Simulation summary

Crystal; Space group; Method; Result
Ag2 In2 Se1 Te3; C2, No. 5; r²SCAN+rVV10 shifted to the HSE06 gap; "calculated absorption onset relative to the band gap 0.11 eV; photon energy hν at the 10 per micron onset of direct absorption 2.11 eV; direct absorption coefficient at 589 nm 9.9 per μm; ideal solar cell efficiency η (thickness L = 0.5 μm, direct absorption) 28.1 %"
CaLaFe2O6; Pmn21; r²SCAN+U; "La 5d orbital occupancy per atom 1.2; DOS-weighted average of E − EF over occupied La 5d states -3.63 eV; La 4f orbital occupancy per atom 0.2; DOS-weighted average of E − EF over occupied La 4f states -2.66 eV; Fe 3d orbital occupancy per atom 5.6; DOS-weighted average of E − EF over occupied Fe 3d states -6.45 eV"
Ca1 Y4 Zn5; P4/mmm, No. 123; r²SCAN; g(EF) 0.81 per eV per atom
Au4 Ba1 Sn1; Cmcm, No. 63; r²SCAN; "Fermi-level DOS projected onto Ba 5d orbitals (per eV per Ba atom) 0.20; Fermi-level DOS projected onto Au 5d orbitals (per eV per Au atom) 0.040; Fermi-level DOS projected onto Sn 5s orbitals (per eV per Sn atom) 0.070; Fermi-level DOS projected onto Sn 5p orbitals (per eV per Sn atom) 0.30"
Hf1 Mo4 Nb1; Cmmm, No. 65; r²SCAN; resistivity × MFP, worst axis 14.9 ×10⁻¹⁶ Ω m²
C1 Rh3 Sm1; Pm-3m, No. 221; r²SCAN; "color coordinate L* 79; CIELAB red-green coordinate a* -6; CIELAB b* 1; chroma in the CIE L*a*b* colour space 6"
Co5 Mo1 Ti6; Cmmm, No. 65; r²SCAN; "closest Ti–Co contact distance 2.57 Å; closest Ti–Mo contact distance 2.62 Å"
Cl8 K1 Np1 Zn2; R-3, No. 148; r²SCAN+U; "size of the spin moment per neptunium atom with spin-orbit interaction included 3.59 μB; net spin magnetisation including spin-orbit coupling 3.88 μB per formula unit"